Zn-substituted polar orthorhombic ZrO2 with Zn on 3.12% of cation sites and 1.56% of the O sites vacant to compensate it ((001) film, +2% biaxial strain, Zr31ZnO63 SQS cell, homogeneous polarization switching via Pbcm with O crossing the cation planes) was studied in HSE06 on r²SCAN+rVV10 geometries, where its theoretical band gap (at the transition state) equals 4.55 eV.
Within HSE06 on r²SCAN+rVV10 geometries, anatase TiO2 with 4 Zn for Ti and 8 Ta for Ti in 12 formula units (lowest arrangement found, stress-free, space group P-1) (remark: not checked against measurements) is found to have a theoretical band gap of 4.41 eV.
perovskite SrZrO3 with 1 W for Zr and 1 Sr vacancy in 8 formula units (lowest arrangement found, stress-free, space group P1) was studied in LDA (remark: not checked against measurements), where its theoretical band gap equals 2.49 eV.
the antipolar Pbca phase of HfO2 with Ba and Mo substituted on 3.12% and 3.12% of the cation sites, respectively (stress-free, Hf30BaMoO64 SQS supercell, one configuration) was studied in HSE06 on r²SCAN+rVV10 geometries (remark: not checked against measurements), where its theoretical band gap (counting any defect levels) equals 2.62 eV.
polar orthorhombic (Pca21) ZrO2 with Sr on 6.25% of the cation sites and Ta on 12.5% of the cation sites (stress-free, one quasi-random Zr26Ta4Sr2O64 cell, uniform polarization reversal with the polar and spacer layers swapping roles) was studied in HSE06 on r²SCAN+rVV10 geometries (remark: the band's highest image may be no saddle; another path to the same state is lower), where its theoretical band gap (at the transition state) equals 5.33 eV.
Within optB86b-vdW, a parallel bilayer of CdI2-type ZnBr2 on GaSe in AbbA CaB stacking (sites labeled bottom to top, uppercase for anions and lowercase for cations, strained to the same lattice parameter) (remark: not checked against measurements) is found to have a theoretical band gap of 1.90 eV.
Within HSE06 on r²SCAN+rVV10 geometries, Al0.75Sc0.25N (wurtzite), Hf content 6.25% of cation sites, compensating cation vacancies 2.08% of cation sites ((0001) film, -3% biaxial strain, one Al32Sc12Hf3N48 SQS, lowest-barrier unconstrained switching path found, 48 f.u.) is found to have a theoretical band gap (at the transition state) of 3.64 eV.
Within HSE06 on r²SCAN+rVV10 geometries, polar orthorhombic (Pca21) ZrO2 with Sn on 6.25% of the cation sites ((001) film with εxx = εyy = -2% in the film plane, one Zr30Sn2O64 SQS supercell, homogeneous reversal, former spacer layers carrying the polarization afterwards and former polar layers acting as spacers) is found to have a theoretical band gap (at the transition state) of 5.47 eV.
Within optB86b-vdW, bilayer of CdI2-type ZnBr2 on PtSe2 with parallel layers in AbC/AbC stacking (sites labeled bottom to top, uppercase for anions and lowercase for cations, strained to the same lattice parameter) (remark: not checked against measurements) is found to have a theoretical band gap of 1.36 eV.
zinc blende ZnS (at zero stress) was studied in r²SCAN (remark: the same calculation in HSE06 missed its lab check), where its theoretical band gap equals 2.71 eV.
Mg-substituted polar orthorhombic HfO2 with Mg on 3.12% of cation sites and 1.56% of the O sites vacant to compensate it ((001) film with εxx = εyy = +2% in the film plane, one Hf31MgO63 SQS supercell, homogeneous reversal, former spacer layers carrying the polarization afterwards and former polar layers acting as spacers) was studied in HSE06 on r²SCAN+rVV10 geometries, where its theoretical band gap (at the transition state) equals 5.47 eV.
zb-Al0.75Sc0.25N:Mg,Si with Mg on 2.08% and Si on 2.08% of cation sites (stress-free, Al34Sc12SiMgN48 SQS supercell, one configuration) was studied in LDA (remark: the same calculation in HSE06 missed its lab check), where its theoretical band gap (counting any defect levels) equals 2.61 eV.
Within HSE06 on r²SCAN+rVV10 geometries, perovskite CaTiO3 with 6 Nd for Ca and 6 Al for Ti in 8 formula units (one quasi-random cell, stress-free, space group Pm) (remark: not checked against measurements; 4f levels left out) is found to have a theoretical band gap of 4.49 eV.
AlN (wurtzite), Be content 8.33% and Ge content 8.33% of cation sites (stress-free, single Al40Be4Ge4N48 special quasirandom structure, collective polarization reversal through the hexagonal-BN-like intermediate) was studied in HSE06 on r²SCAN+rVV10 geometries, where its theoretical band gap (at the transition state) equals 3.74 eV.
monolayer SnSSe on monolayer HfSe2, Se-Sn-S from the bottom, in AbC BcA stacking (sites labeled bottom to top, uppercase for anions and lowercase for cations, strained to the same lattice parameter) was studied in HSE06 on r²SCAN+rVV10 geometries (remark: not checked against measurements), where its theoretical band gap equals 1.12 eV.
Within optB86b-vdW, monolayer PtSe2 on a polar monolayer of α-In2Se3-type Al2Se3 (1×1 on 1×1 cells, the polar layer strained to fit, the polar layer's dipole towards PtSe2, which lies on its fourfold side) (remark: not checked against measurements) is found to have a theoretical band gap of 0.41 eV.